monoclinic Y₂PdSi in P2₁/m | MACE-MPA-0 (machine-learned potential) | isotropic shear modulus μ (Hill approximation) 30.72 GPa | Young's modulus (Voigt–Reuss–Hill average) 81.20 GPa | VRH Poisson's ratio 0.322 | isotropic aggregate V_P 4.517 km s⁻¹ | aggregate shear-wave velocity V_S 2.316 km s⁻¹ | Debye temperature derived from elastic moduli 273.0 K